First-principles data

crystal & space group & theory & result \\
\hline
Y2SnGe & P21/m & r2SCAN & C11 154 GPa; C12 27.6 GPa; C13 39.6 GPa; C22 138 GPa; C23 62.5 GPa; C33 132 GPa \\
triclinic Ge$_2$WF$_8$ & P$\bar{1}$ & r²SCAN+U+rVV10 & C44 32.7 GPa; C55 9.2 GPa; C66 9.0 GPa; C14 0.9 GPa; C15 2.5 GPa; C16 -6.7 GPa \\
CaCrF5 & C2/c & r²SCAN+U & C46 -12.1 GPa \\
CaLaV2O6 & Pm & r²SCAN+U & C11 307 GPa; C12 123 GPa; C13 141 GPa; C22 321 GPa; C23 114 GPa; C33 292 GPa \\